DFT results

r2SCAN+SOC predicts that Mo1 Si6 Ta1 W1 (I4mm, No. 107) has a DOS within ~0.2 eV of EF of 0.187 states/eV per atom.
HSE03 predicts that the (010) surface of NaO3 (Imm2) (10.8 Å film) has a theoretical E_gap of 0.0 eV.
GGA-PBEsol predicts that the point defect Br_S in 3R-LiTiS₂ (3.12% Br-doped) has a DOS within ~0.4 eV of EF of 0.494 states/eV per atom.
r²SCAN predicts that Co2 Nb3 Rh1 (Cm, No. 8) has a DOS within ~0.4 eV of EF of 1.011 states/eV per atom and an excess enthalpy over a mechanical mixture of P2/m NbRh and P2/m NbCo of 20.39 meV per atom.
sX-LDA predicts that a (101̄0)-oriented surface of Ca2 O3 Sr1 (P3̄m1, No. 164) (6.0-Å-thick slab) has a CBM depth below vacuum of 1.3 eV.
r²SCAN predicts that Ge4 Si1 Sn7 (P3m1, No. 156) has a unit cell dimension a of 4.373 Å and a lattice parameter c of 21.52 Å.
LDA predicts that an ultrathin sheet of Se6 Sn2 Te1 (C2/m, No. 12) (N = 2 layers) has a theoretical E_gap of 0.4 eV.
r²SCAN predicts that a neutral Nb vacancy (site 2 of 2) in TaNbP2 (Pc) (32-atom cell, from the pure elements) has a formation energy E_f of 4.8 eV.
PET-OMat-S (machine-learned potential) predicts that Hf1 In2 Ti1 Zr8 (C2/m, No. 12) has a G_Hill of 28.75 GPa, a Young's modulus (Voigt–Reuss–Hill average) of 77.65 GPa, a largest normal-mode wavenumber at the simulation cell's Brillouin-zone center of 180.8 cm^-1, an excess enthalpy over a mechanical mixture of Cmmm HfZr₄In and Cmmm TiZr₄In of 1.990 meV per atom, a Poisson's ratio (Hill) of 0.350 and an isotropic aggregate VP of 4.119 km/s.
TASK gives the point defect Ge_Ga in B2 Ga2 O7 Sr1 (R32, No. 155) (25% Ge-doped) a theoretical max. energy gap near EF of 3.433 eV and a theoretical occupied-unoccupied gap of 0.385 eV.
HSE predicts that a (110) film of Pt8Pd (about 12 Å thick ({100} on the underlying cubic axes), with Ru for the outermost Pt) has a DOS within ~0.2 eV of EF of 0.916 states/eV per atom.
GGA-PBEsol predicts that a neutral Cu interstitial in Ga6AlPAs6 (R3m) (42-atom cell) has a theoretical max. energy gap near EF of 0.544 eV and a theoretical occupied-unoccupied gap of 0.000 eV.
r²SCAN predicts that Sn5Se6 (C2/m) has a volume per atom of 28 Å^3/atom.
HSE gives CaP (P-62m) an E_onset (α = 10 μm⁻¹) of 2.453 eV, an optical reflectivity at a wavelength of 589 nm of 26.60 %, an index of refraction n for 589 nm light of 3.128, an imaginary refractive index (589 nm) of 0.082, an index of refraction n for 193 nm light of 1.679 and an imaginary refractive index (193 nm) of 2.116.
r2SCAN+rVV10 gives the point defect Fe_Sn in O6 Sn1 Ta2 (C2/c, No. 15) (1/4 substitution) a M_tot per cell of 4 μ_B and a maximum local spin moment of 3.428 μ_B.
EAM (force field) predicts that the (110) surface of CoNi5Cu4 (P4/mmm) (5.2 Å film) has a surface energy γ of 1.7 J m⁻².